DFT (PBEsol) predicts that a (010)-oriented surface of ZrTiSi₄ (Amm2) (3.6-Å-thick slab) has a γ_surf of 2.2 J m⁻².

EAM (force field) predicts that the (100) surface of TaNi3 (Pmmn) (6.4 Å film) has a γ_surf of 2.0 J m⁻².

DFT (r2SCAN) predicts that a (001)-oriented surface of NaCl-type thorium monoantimonide (9.4-Å-thick slab) has a γ_surf of 0.7 J m⁻².

PET-OMAD-S (machine-learned potential) gives a (111)-oriented surface of face-centered cubic ruthenium metal (6.6-Å-thick slab) a γ_surf of 2.6 J m⁻².